BiSF in P3m1, trigonal, 2D sheet, 3-layer stack | rev-vdW-DF2 (remark: doubtful) | electron affinity 6.77 eV
SrCa5S6 in C2/m, (010) surface, 18.1 Å film | DFT-PBEsol | electron affinity 2.73 eV
AlBN2 (11-20) in R3m, rhombohedral, 7.1 Å thin film | hybrid DFT (HSE06) | electron affinity 2.23 eV
CaAl2Se4, (100) film, about 7 Å thick (on the ordered crystal's own axes), with S for the outermost Se | DFT-PBEsol | electron affinity 3.19 eV
InGa2As2Sb (100) in Imm2, orthorhombic, 4.2 Å thin film | hybrid DFT (HSE06) | electron affinity 3.52 eV
FrAuI2Cl (100) in I4/mmm, tetragonal, 12.2 Å thin film | hybrid DFT (HSE06) | electron affinity 4.88 eV
Y3ScC2Se2 (11-20) in P3m1, trigonal, 7.3 Å thin film | hybrid DFT (HSE06) | electron affinity 2.32 eV
RbSb2Se4 (110) in P-1, triclinic, 10.6 Å thin film | DFT-PBEsol | electron affinity 3.34 eV
Rb2HfCl6 (0001) in R-3, rhombohedral, 11.6 Å thin film | DFT-PBEsol | electron affinity 2.71 eV
YClBr2 in C2/m, monoclinic, 2D sheet, 3-layer stack | DFT (LDA) | electron affinity 3.99 eV
SiGe2N4 in P21/m, (010) surface, 7.6 Å film | SCAN | electron affinity 4.91 eV
K2MgGeSe4, (100) film, about 12 Å thick (on the ordered crystal's own axes) | hybrid DFT (HSE06) | electron affinity 3.34 eV
SnZnS2, point defect Cu_Zn in a sheet, 1 in every 8 substituted | DFT-PBEsol (remark: doubtful) | electron affinity 5.64 eV
LaAsP (001) in P21/c, monoclinic, 10.1 Å thin film | HSEsol+SOC | electron affinity 3.15 eV
ScBiSe3 (010) in P21/m, monoclinic, 7.9 Å thin film | DFT (r2SCAN) | electron affinity 4.16 eV
Ga3AlP3Sb in R3m, (11-20) surface, 4.0 Å film | mBEEF | electron affinity 3.75 eV